Simulation summary

PbTa3S6 (space group P6_3/mcm) by r²SCAN => wavelength of the reflectance dip 520 nm, reflectivity at the dip 30 %
NdCr2Si2 (space group I4/mmm) by r²SCAN => wavelength of the reflectance dip 460 nm, reflectivity at the dip 44 %